Calculated properties

| Crystal | Theory | Remark | Adatom–surface-atom exchange energy [eV] |
|---|---|---|---|
| adsorbed W monomer on compressively strained Pt(111) (3%, biaxial) | r²SCAN+rVV10 | the program warned about an electronic state | -2.539 |
| single Co adatom on the Ti(0001) surface | DFT-PBEsol | the adatom is metastable, as it's lower once it enters or rearranges the surface; the program warned about an electronic state; functionals disagree on its spin | -0.328 |